Simulation summary

LDA gives O substituting for S in RhBiS2 [R-3m] (1/14 substitution) (remark: doubtful: it includes the strain energy of another functional's geometry) an energy of substitution of -0.34 eV.

LDA predicts that P substituting for N (next to 6 Sc) in ZrSc3N4 [Pm-3m] (1 in 16) (remark: doubtful: it includes the strain energy of another functional's geometry) has an energy of substitution of 4.08 eV.

PBEsol predicts that La substituting for Zr (next to 6 S) in Hf3Zr2S6Se4 [P3m1] (1 in 6) (remark: doubtful: it includes the strain energy of another functional's geometry) has an energy of substitution of 0.98 eV.

MACE-MPA-0 (machine-learned potential) gives Ru substituting for Ir (next to 6 Hf, 4 Ir and 2 Mg) in MgHf5Ir6 [C2/m] (1/12 substitution) an energy of substitution of 0.30 eV.